First-principles data

- HgPt5P (P4/mmm): r²SCAN hyperbolic bandwidth 0.00 eV, metric chroma (C*) 6, CIELAB L* 83, red–green coordinate a* -3, b* 5, lowest plasma energy Ep over electric-field directions 4.02 eV